DFT results

Calculations on zirconium vanadium antimonide (ZrVSb) (space group I4/mmm) with SOGGA11 yield a formation energy per atom of -0.6 eV per atom.
Calculations on Mg2CdZnSeS3 (space group Pm) with r²SCAN+D3(BJ)-ATM (remark: doubtful: it includes the strain energy of another functional's geometry) yield a formation energy per atom of -1.2 eV per atom.
With hybrid DFT (HSE06), we obtain for MgHg2Be2S5 (space group Imm2) a formation energy per atom of -0.8 eV per atom.
With DFT (PBEsol), we obtain for the Rh-Ni-Co compound RhNi2Co3 (space group P4/mmm) a formation energy per atom of 0.1 eV per atom.